At the r2SCAN+rVV10 level, the reaction N-AlEt2* + NH3 + NH3 → N-AlEt(NH2)* + C2H6 + NH3 (co-reactant's ligand exchange; following N-H* + AlEt3 → N-AlEt2* + C2H6; the grafted Al is bonded to one N and two NH2 of the surface) on β-Si3N4(0001) with 6.0 NH2 and 6.0 NH per nm² (1.50 nm² cell) shows a ΔE_ZPE of the TS, referenced to infinitely separated reactants of 0.07 eV and a ZPE(separated products) − ZPE(separated reactants) of 0.08 eV. At the HSE06+D3(BJ) level, interstitial O near the interface of amorphous HfO2 on monolayer MoS2 (3.7 Å into the amorphous HfO2 from interface 2, bonded to 1 Hf + 1 O at charge +1, bonded to 3 Hf at charge -2) (remark: one site in one model; a metastable level; not converged with the cell's size; its depth differs with its charge; this method missed its lab check; includes rebonding) shows a mass-weighted structural difference between the equilibrium geometries in charge states -1 and -2 of 14.9 amu^½ Å. According to harmonic transition-state theory on RPBE//rev-vdW-DF2, the dissociation of adsorbed SiH₂Cl₂ into adsorbed SiH₂Cl and Cl on O-covered, Si-terminated tetragonal WSi₂(112) (12.9 O nm⁻²) (1.24 nm² surface supercell) (remark: the surface itself rearranges; the barrier may be too high, as the path starts above the reactants' lowest state; the layer rearranges into a higher form than its reference, and a lower one may exist; may include a further rebuilding of the surface) has a log10(k_rev/s⁻¹) at 300 °C, per site at unit coverages of -12.1. According to DFT (r2SCAN), an In atom (bonded to 5 O at 2.06 to 2.27 Å) in amorphous mixed oxide of indium, gallium and zinc in the atomic proportions 3:2:1 (quenched sample no. 3, free of defects) (remark: such values missed their lab check, which had only other elements; a learned potential made the glass) has a ¹¹⁵In NQCC (C_Q) of -265 MHz and an EFG asymmetry parameter η of 0.80. At the r2SCAN on r2SCAN+rVV10 geometries level, a C atom (in C10H10O3Sc; bonded to H and 2 C; C-C 1.35 to 1.47 Å) of the adsorbed product of the step O-Sc(C5H5)2* + O3 → O-Sc(C5H5)(C5H5O3)* (earlier: ScCp3 binds at O-H and loses Cp as CpH) on hydroxylated α-cristobalite SiO₂(101) (single silanols, 4.9 OH/nm²) (surface coverage 0.61 nm⁻²) (remark: the product may have lower forms) shows a ground-state Bader charge of C of -0.15 e, a Bader charge on core-ionised C, counting the hole's positive charge of -1.20 e and a Bader electrons gained by the adsorbate upon core-hole creation (overestimates the charge transfer) of 0.10. According to DFT (r2SCAN), a Ga atom (neighbours O at 1.80, 1.81 and 1.93 Å; H at 1.65 Å; nearest metal Ga at 3.01 Å; 1.65 Å from the defect) at an O vacancy holding one H (charge +1; as H on metal; the missing O was bonded to 1 In, 2 Ga and 1 Zn; nearest metals Ga at 1.8 Å, Zn at 2.2 Å, In at 2.4 Å, Ga at 3.1 Å and Zn at 3.5 Å) in amorphous mixed oxide of indium, gallium and zinc in the atomic proportions 2:3:1 (remark: not checked against measurements; a learned potential made the glass; includes a lasting rearrangement of the glass; without the cell's charged background, about 0.2 eV higher per unit of positive charge; with the core hole its sign may differ) has a ΔEB(Ga 1s, initial state) with respect to the pristine-film Ga average of 0.29 eV and a Ga 1s binding energy shift in the initial-state approximation, relative to the same atom without the defect of 0.28 eV. At the r2SCAN ΔSCF on r2SCAN+rVV10 geometries level, a Zr atom (in C9H17N2Zr; bonded to 2 N and 5 C, and to Ge of the surface) of the adsorbed product of the step Ge-H* + ZrCp(NMe2)3 → Ge-Zr(C5H5)(NMe2)2* + HNMe2 on H-covered Ge(100)-p(2×1) with all dimers doubly occupied (one H per dimer Ge) (surface coverage 0.78 nm⁻²) (remark: not checked against measurements; the product may have lower forms; less sure for a transition metal in a compound) shows a ΔEB(Zr 3d5/2) referenced to Zr bonded to 3 N and 5 C in gas-phase CpZr(NMe2)3 of -0.30 eV, an initial-state part of the Zr 3d5/2 shift (relative to Zr bonded to 3 N and 5 C in gaseous ZrCp(NMe2)3) of 1.26 eV and a final-state (screening) part of the Zr 3d5/2 shift (relative to Zr bonded to 3 N and 5 C in gaseous ZrCp(NMe2)3) of -1.56 eV. According to HSE06 on r2SCAN+rVV10 geometries, polar orthorhombic (Pca21) HfO2 with Er on 6.25% of the cation sites and compensating vacancies on 1.56% of the O sites ((111) film at -2% biaxial strain, one quasi-random Hf30Er2O63 cell, lowest unconstrained path found for polarization reversal in 32 formula units) (remark: 4f levels left out) has a calculated band gap (at the transition state) of 4.76 eV. At the HSE06 (relaxed in HSE06) level, O interstitial in 10:1:1 (In:Ga:Zn) amorphous In-Ga-Zn oxide (site that relaxes to a peroxide ion in charge state 0, with one O bonded to In at 2.12 Å and Ga at 2.15 Å and the second O to two In at 2.17 and 2.18 Å, EF = E_CBM, μ referenced to ½O₂) (remark: a learned potential made the glass; not checked against measurements, and a related check on crystals missed; one site in one model; includes a lasting rearrangement of the glass) shows a formation energy of the defect in the -2 charge state of -0.64 eV. At the ωB97M-V/SMD//B3LYP-D4 with no outer waters level, [Mo(C₅H₇O₂)(H₂O)₄]2+ in water (octahedral, quartet, ligand bound by 2 carbonyl O; ligand, in any protonation state: acetylacetonate) shows an energy of the highest occupied molecular orbital of -8.638 eV, an energy of the lowest unoccupied molecular orbital (which may be diffuse) of -0.282 eV, a continuum solvation energy of -839.0 kJ mol⁻¹ and a total dipole moment (COM origin) of 8.03 D. At the hybrid DFT (HSE06) level, Co replacing B in c-boron nitride (charge -1, spin 3/2, about Td symmetry, nucleus: Co with 4 N at 1.82 Å, part of the defect and with the most spin) shows a site spin magnetisation (Voronoi-cell integration) of 2.416 electrons, a Ns↑ − Ns↓ in the atom's PAW sphere of 0.009 electrons, a p-orbital spin population in the atom's PAW sphere of 0.165 electrons and an integrated d spin density inside the atomic PAW sphere of 2.210 electrons. According to DFT (r2SCAN), Re migration by the interstitial mechanism in TiB2 (space group P6/mmm) has a Bader charge of Re in the lowest-energy configuration of -0.66 e, a Re magnetic moment in the lowest-energy configuration of 0 μ_B, a relaxation volume in the lowest-energy state of 27.6 Å3, a d_min(Re-B) in the lowest-energy configuration of 1.95 Å and a d_min(Re-Ti) in the lowest-energy configuration of 2.51 Å. According to rev-vdW-DF2, the surface reaction CH₃CH₂I(ad) → C₂H₅(ad) + I(ad) on ethylbenzene-modified Ru(0001) (1.3 molecules nm⁻²) (1.59 nm² cell, PhEt: ethylbenzene) (remark: not checked against measurements) has a reaction energy relative to isolated adsorbed species, without coadsorbate interactions of -1.48 eV. According to r2SCAN on r2SCAN+rVV10 geometries, a surface Mg atom (bonded to H and 5 O; level with the adsorbate-free surface's top heavy atom; one of 2 alike) beside intact adsorbed SiH3(NMe2) on bare (100) face of MgO (surface coverage 0.71 nm⁻²) has a ground-state Bader charge of Mg of 1.67 e and a Bader charge on core-ionised Mg, counting the hole's positive charge of 2.25 e. According to DFT (PBEsol), zinc-doped tetragonal Hf₀.₅Zr₀.₅O₂ (space group P42/nmc) with Zn on 3.12% of its cation sites and compensating vacancies on 1.56% of its O sites (epitaxial constraint: polar phase (111), biaxial strain +2%, orientation of lowest energy for this phase, 1 SQS, Zr₁₆Hf₁₅ZnO₆₃) (remark: not checked against measurements; the tetragonal cell is distorted, and is tetragonal only on average) has an average ion-clamped dielectric constant ε∞ of 5.27. According to LC-ωPBE-D3(BJ)/SMD//B3LYP-D4, the aqueous cleavage of the Si-O bond of SiF3-OSi(OH)3 (a cluster model of SiO2) by HF (6 further explicit waters, etchant at 1 mol/L, associative path) (remark: this method missed its lab check) has a ΔG(separated reactants → adduct IM3) at 25 °C of -9.6 kJ mol⁻¹, a ΔG(TS4) vs. separated reactants (Si-O breaks, H transfer, 25 °C) of 15.6 kJ mol⁻¹ and a free energy of the product complex with respect to the isolated reactants at 25 °C of 3.8 kJ mol⁻¹.